First-principles data

cristobalite-like GeSe2 [I-42d], Sn on Ge's site, with the pure elements as reservoirs by rev-vdW-DF2 with HSE06 band edges (remark: not checked against measurements) → formation energy ΔEf with the Fermi level at the center of the bandgap -0.09 eV, defect charge state q (EF at midgap) 0.00 e
t-zirconium dioxide, B-for-O substitution, Δμi = 0 for all elements, relative to the elemental phases by rev-vdW-DF2 with HSE06 band edges (remark: an unsure finite-size correction; not checked against measurements) → formation energy ΔEf with the Fermi level at the center of the bandgap 1.02 eV, defect charge state q (EF at midgap) 5 e
3C-SiC [F-43m], Gd on C's site, with the pure elements as reservoirs by HSE06 (remark: the guest's 4f shell is frozen; not checked against measurements) → formation energy ΔEf with the Fermi level at the center of the bandgap 9.36 eV, defect charge state q (EF at midgap) 3 e, formation energy in the +4 charge state with the Fermi level at the valence band maximum 5.79 eV, formation energy in the +3 charge state with the Fermi level at the valence band maximum 6.02 eV, formation energy in the +2 charge state with the Fermi level at the valence band maximum 7.13 eV
trigonal Te [P3121], interstitial C, with the pure elements as reservoirs by rev-vdW-DF2 with HSE06 band edges (remark: an unsure finite-size correction; a lower state may be missing; not checked against measurements) → formation energy ΔEf with the Fermi level at the center of the bandgap 4.18 eV, defect charge state q (EF at midgap) 0.00 e
GaAl7N8 [Cm], Ge on Al's site, an ordered alloy, on the 4b site with 4 N neighbours at a mean 1.89 Å, with the pure elements as reservoirs by r2SCAN with HSE06 band edges (remark: not checked against measurements) → formation energy ΔEf with the Fermi level at the center of the bandgap 2.90 eV, defect charge state q (EF at midgap) 1 e
bixbyite indium(III) oxide [Ia-3], Mo-for-In substitution, Wyckoff 24d, CN = 6 (O), d_avg = 2.19 Å, μi = μi(elemental phase) by r2SCAN with HSE06 band edges (remark: a lower state may be missing; not checked against measurements) → formation energy ΔEf with the Fermi level at the center of the bandgap -2.99 eV, defect charge state q (EF at midgap) 3 e
ferroelectric LiTaO3 [R3c], S on O's site, with the pure elements as reservoirs by r2SCAN with HSE06 band edges (remark: not checked against measurements) → formation energy ΔEf with the Fermi level at the center of the bandgap 4.65 eV, defect charge state q (EF at midgap) 0.00 e
cubic BAs [F-43m], Zn on B's site, with the pure elements as reservoirs by rev-vdW-DF2 with HSE06 band edges (remark: not checked against measurements) → formation energy ΔEf with the Fermi level at the center of the bandgap 1.49 eV, defect charge state q (EF at midgap) -1 e
zinc-blende aluminum antimonide, F interstitial, Δμi = 0 for all elements, relative to the elemental phases by r2SCAN+rVV10 with HSE06 band edges (remark: a lower state may be missing; not checked against measurements) → formation energy ΔEf with the Fermi level at the center of the bandgap -3.44 eV, defect charge state q (EF at midgap) -1 e
2H-WSe2 [P63/mmc], Sb on Se's site, with the pure elements as reservoirs by rev-vdW-DF2 with HSE06 band edges (remark: not checked against measurements) → formation energy ΔEf with the Fermi level at the center of the bandgap 1.77 eV, defect charge state q (EF at midgap) -1 e
scandium aluminum nitride ScAl7N8 [Cm], Hf-for-Al substitution, ordered alloy, Wyckoff position 2a, coordinated by 4 N at an average distance of 1.91 Å, chemical potentials referenced to the elemental phases by HSE06 (remark: a lower state may be missing; a hybrid suits this metal reservoir poorly; not checked against measurements) → formation energy ΔEf with the Fermi level at the center of the bandgap 0.12 eV, defect charge state q (EF at midgap) 1 e, formation energy in the +1 charge state with the Fermi level at the valence band maximum -2.57 eV, formation energy in the 0 charge state with the Fermi level at the valence band maximum 2.14 eV, formation energy in the -1 charge state with the Fermi level at the valence band maximum 7.12 eV
cubic perovskite STO, Na interstitial, Δμi = 0 for all elements, relative to the elemental phases by r2SCAN with HSE06 band edges (remark: a lower state may be missing; not checked against measurements) → formation energy ΔEf with the Fermi level at the center of the bandgap 1.61 eV, defect charge state q (EF at midgap) 1 e
rutile SnO2 [P42/mnm], C on Sn's site, with the pure elements as reservoirs by rev-vdW-DF2 with HSE06 band edges (remark: not checked against measurements) → formation energy ΔEf with the Fermi level at the center of the bandgap 5.06 eV, defect charge state q (EF at midgap) 0.00 e
alpha-beryllia, Si interstitial, Δμi = 0 for all elements, relative to the elemental phases by r2SCAN with HSE06 band edges (remark: a lower state may be missing; an unsure finite-size correction; not checked against measurements) → formation energy ΔEf with the Fermi level at the center of the bandgap 10.26 eV, defect charge state q (EF at midgap) 2 e
cubic dysprosia, Y-for-Dy substitution, substitutional 8a site bonded to 6 O, mean bond length at the site 2.28 Å, atoms exchanged with the pure elemental phases by rev-vdW-DF2 with HSE06 band edges (remark: the guest's 4f shell is frozen; not checked against measurements) → formation energy ΔEf with the Fermi level at the center of the bandgap -0.31 eV, defect charge state q (EF at midgap) 0.00 e
molybdenite (molybdenum disulphide) [P63/mmc], Mn-for-Mo substitution, Δμi = 0 for all elements, relative to the elemental phases by rev-vdW-DF2 with HSE06 band edges (remark: not checked against measurements) → formation energy ΔEf with the Fermi level at the center of the bandgap 1.76 eV, defect charge state q (EF at midgap) 0.00 e
rhombohedral BTO, La-for-Ti substitution, Δμi = 0 for all elements, relative to the elemental phases by rev-vdW-DF2 with HSE06 band edges (remark: not checked against measurements) → formation energy ΔEf with the Fermi level at the center of the bandgap 2.62 eV, defect charge state q (EF at midgap) -1 e
zinc-blende ZnSe, La-for-Zn substitution, Δμi = 0 for all elements, relative to the elemental phases by r2SCAN with HSE06 band edges (remark: not converged with the cell's size; not checked against measurements) → formation energy ΔEf with the Fermi level at the center of the bandgap -1.60 eV, defect charge state q (EF at midgap) 1 e
HZO [Cmmm], Er-for-Zr substitution, Δμi = 0 for all elements, relative to the elemental phases by r2SCAN with HSE06 band edges (remark: the guest's 4f shell is frozen; not checked against measurements) → formation energy ΔEf with the Fermi level at the center of the bandgap 0.82 eV, defect charge state q (EF at midgap) -1 e
MgAl2O4 spinel [Fd-3m], B on Al's site, with the pure elements as reservoirs by r2SCAN with HSE06 band edges (remark: not checked against measurements) → formation energy ΔEf with the Fermi level at the center of the bandgap 4.50 eV, defect charge state q (EF at midgap) 0.00 e
α-gallium(III) nitride, Er-for-Ga substitution, Δμi = 0 for all elements, relative to the elemental phases by HSE06 (remark: the guest's 4f shell is frozen; not checked against measurements) → formation energy ΔEf with the Fermi level at the center of the bandgap -0.87 eV, defect charge state q (EF at midgap) 0.00 e, formation energy in the 0 charge state with the Fermi level at the valence band maximum -0.87 eV
PZT 50/50 [R3m], Ru interstitial, Δμi = 0 for all elements, relative to the elemental phases by rev-vdW-DF2 with HSE06 band edges (remark: a lower state may be missing; not checked against measurements) → formation energy ΔEf with the Fermi level at the center of the bandgap 2.63 eV, defect charge state q (EF at midgap) 2 e
zinc telluride [F-43m], Ga-for-Zn substitution, Δμi = 0 for all elements, relative to the elemental phases by HSE06 (remark: not checked against measurements) → formation energy ΔEf with the Fermi level at the center of the bandgap 0.84 eV, defect charge state q (EF at midgap) 1 e, formation energy in the +1 charge state with the Fermi level at the valence band maximum -0.32 eV, formation energy in the -1 charge state with the Fermi level at the valence band maximum 3.25 eV
zinc-blende CdS [F-43m], interstitial Cl, with the pure elements as reservoirs by rev-vdW-DF2 with HSE06 band edges (remark: a lower state may be missing; not checked against measurements) → formation energy ΔEf with the Fermi level at the center of the bandgap 0.78 eV, defect charge state q (EF at midgap) 1 e